| compound | symmetry | system | functional | remark | energy of the H₂O dissociation transition state with the r2SCAN functional [eV] |
|---|---|---|---|---|---|
| Mn₅B₆ | #65 | (131)-oriented surface | DFT (r2SCAN) | on (131), O next to Mn, H to B and Mn, at a higher saddle than the lowest, with the bond at 1.44 Å | 0.294 |